Calculated properties

At the PBEsol level, Al₆CuLi₃Ni₂Zr₆ (P-6) shows an E_form of -0.33 eV/atom.

According to r2SCAN, tin incorporated on the indium sublattice in BiInAg₄ (F-43m) (1 of 4 replaced) has a lattice parameter a of 7.955 Å, an average distance from the impurity site to the 16 nearest atoms of 3.337 Å and a change in average atomic volume of -0.011 %.

At the r2SCAN level, Fe substituting for Al in zinc-blende AlAs (F-43m) (1 in 27) shows a substitution energy E_sub of 2.04 eV.

At the PBEsol level, Ti2RuNi2Al5 (P4/mmm) shows a C33 of 170.8 GPa, a C44 of 118.9 GPa, a ν_VRH of 0.280, a longitudinal wave speed cL in a polycrystal of 6.728 km/s, a S-wave velocity of the polycrystalline material of 3.716 km/s and a Debye temperature derived from elastic moduli of 514.9 K.

At the r2SCAN+SOC level, substitutional cadmium (site 1 of 2) in Zn (zinc metal) (R-3m) (3.7% Cd-doped) (remark: doubtful: the result may owe much to the strain of another method's geometry) shows a D(E) averaged from about 0.4 eV below to about 0.4 eV above EF of 0.191 states/eV per atom.

According to HSE06, a (100) film of Sc4SiPS2 (about 10 Å thick, with Al for the outermost Sc) (remark: doubtful) has a D(E) averaged from about 0.2 eV below to about 0.2 eV above EF of 0.198 states/eV per atom.

According to HSE06, the (10-10) surface of Y3PdIn2Al3 (P-62m) (6.2 Å film) (remark: doubtful: it includes the strain energy of another functional's geometry) has an E_surf of 1.29 J/m².

According to MACE-MPA-0+D3(BJ) (machine-learned potential), ordered Ba₀.₅Ca₀.₅TiO₃ (Pmm2) has a mean atomic volume of 12.4 Å³/atom.

At the PBEsol level, Al₂InZr (I-4m2) shows a D(E) averaged from about 0.2 eV below to about 0.2 eV above EF of 0.328 states/eV per atom and a mean Fermi velocity ⟨vF⟩ of 6.293 10⁵ m/s.

At the r2SCAN+rVV10 level, Re substituting for V in alpha-Cu3V2O8 (P-1) (1 in 4) shows a total spin magnetic moment of the cell of 4 Bohr magnetons and a maximum atom-resolved spin moment of 0.608 Bohr magnetons.

At the HSE06 level, nickel incorporated on the gallium sublattice (6-fold site) in beta-gallium sesquioxide (C2/m) (12.5% Ni-doped) (remark: doubtful) shows a calculated largest energy gap near the Fermi level of 2.097 eV. Experimentally, undoped Ga2O3 (β, C2/m) has a band gap of 4.7 eV (approximate).

At the HSE06 level, the (100) surface of Mg2CdZn2Se5 (Imm2) (6.2 Å film) shows a calculated E_gap of 3.03 eV.

At the r2SCAN level, a neutral vacant silicon site (site 6 of 6) in SnSi₃C (R3m) (supercell of 40 atoms) shows a mean outward relaxation of the nearest neighbours around the defect of -0.312 Å and a largest host-atom relaxation distance of 0.359 Å.

At the r2SCAN level, neutral antisite cobalt on the nickel sublattice in Ni₄CoFeS₈ (I-4m2) (supercell of 28 atoms) shows a D(E) averaged from about 0.4 eV below to about 0.4 eV above EF of 0.507 states/eV per atom.

At the r2SCAN level, the (11-20) facet of Sn₂In₆Mg (P-3m1) (7.8-Å-thick slab) shows a workfunction of 4.00 eV.

At the r2SCAN level, a neutral vacant lutetium site in LuLi₃Br₆ (C2) (supercell of 50 atoms) shows a total spin magnetic moment of the cell of 1 Bohr magnetons and a maximum atom-resolved spin moment of 0.205 Bohr magnetons.